First-principles data

1. RuCl(CO)3 adsorbed on Ru/Si-terminated CsCl-type RuSi(110): rev-vdW-DF2 (remark: some starts fell apart, so it may be short-lived) shortest bond from adsorbate Ru to surface Si 2.28 Å, shortest bond from adsorbate Ru to surface Ru 2.82 Å, shortest bond from adsorbate C to surface Ru 1.93 Å, shortest bond from adsorbate Cl to surface Ru 2.59 Å, longest Ru-C bond length within the adsorbate 2.29 Å, longest C-O bond length within the adsorbate 1.18 Å